Computed values

We ran evGW0@r2SCAN on Cd2HgZn3Se6 (space group Cm, #8) and found that its calculated maximum gap around the Fermi energy is 1.369 eV and its calculated energy of the lowest unoccupied state relative to the highest occupied state is 1.369 eV.